r²SCAN+rVV10 shifted to the HSE06 gap run on C4H12O6P2 [P-1] finished: photon energy hν at the 1 per micron onset of direct absorption = 8.23 eV, theoretical absorption onset energy minus bandgap = 0.23 eV, photon energy hν at the 10 per micron onset of direct absorption = 9.19 eV, direct contribution to the absorption coefficient at 589 nm = 0.00 per μm, theoretical maximum power conversion efficiency of a 0.5 μm thick solar cell from direct absorption = 0.0 %
r²SCAN+rVV10 shifted to the HSE06 gap run on C9H10Br2N2O3 [P-1] finished: photon energy hν at the 1 per micron onset of direct absorption = 4.22 eV, theoretical absorption onset energy minus bandgap = 0.01 eV, photon energy hν at the 10 per micron onset of direct absorption = 4.26 eV, direct contribution to the absorption coefficient at 589 nm = 0.00 per μm, theoretical maximum power conversion efficiency of a 0.5 μm thick solar cell from direct absorption = 0.0 %
r²SCAN+rVV10 shifted to the HSE06 gap run on C15H14O2 [P-1] finished: photon energy hν at the 1 per micron onset of direct absorption = 4.01 eV, theoretical absorption onset energy minus bandgap = 0.11 eV, photon energy hν at the 10 per micron onset of direct absorption = 4.86 eV, direct contribution to the absorption coefficient at 589 nm = 0.00 per μm, theoretical maximum power conversion efficiency of a 0.5 μm thick solar cell from direct absorption = 0.0 %
r²SCAN+U shifted to the HSE06 gap run on ZnCrTi(PO4)3 [R3c] finished: photon energy hν at the 1 per micron onset of direct absorption = 3.92 eV, theoretical absorption onset energy minus bandgap = 0.13 eV, photon energy hν at the 10 per micron onset of direct absorption = 4.38 eV, direct contribution to the absorption coefficient at 589 nm = 0.00 per μm, theoretical maximum power conversion efficiency of a 0.5 μm thick solar cell from direct absorption = 0.1 %
r²SCAN shifted to the HSE06 gap run on BaCe(PO4)2 [C2] finished: photon energy hν at the 1 per micron onset of direct absorption = 3.10 eV, theoretical absorption onset energy minus bandgap = 0.06 eV, photon energy hν at the 10 per micron onset of direct absorption = 3.29 eV, direct contribution to the absorption coefficient at 589 nm = 0.00 per μm, theoretical maximum power conversion efficiency of a 0.5 μm thick solar cell from direct absorption = 3.5 %
r²SCAN shifted to the HSE06 gap run on Ba4Sn3O10 [Cmce] finished: photon energy hν at the 1 per micron onset of direct absorption = 4.89 eV, theoretical absorption onset energy minus bandgap = 0.24 eV, photon energy hν at the 10 per micron onset of direct absorption = 5.61 eV, direct contribution to the absorption coefficient at 589 nm = 0.00 per μm, theoretical maximum power conversion efficiency of a 0.5 μm thick solar cell from direct absorption = 0.0 %
r²SCAN+rVV10 shifted to the HSE06 gap run on C4H5N2SCl [Cmcm] finished: photon energy hν at the 1 per micron onset of direct absorption = 3.06 eV, theoretical absorption onset energy minus bandgap = 0.11 eV, photon energy hν at the 10 per micron onset of direct absorption = 3.37 eV, direct contribution to the absorption coefficient at 589 nm = 0.00 per μm, theoretical maximum power conversion efficiency of a 0.5 μm thick solar cell from direct absorption = 3.8 %
r²SCAN+U shifted to the HSE06 gap run on CrSO4·3H2O [Cc] finished: photon energy hν at the 1 per micron onset of direct absorption = 5.58 eV, theoretical absorption onset energy minus bandgap = 1.10 eV, photon energy hν at the 10 per micron onset of direct absorption = 7.82 eV, direct contribution to the absorption coefficient at 589 nm = 0.00 per μm, theoretical maximum power conversion efficiency of a 0.5 μm thick solar cell from direct absorption = 0.0 %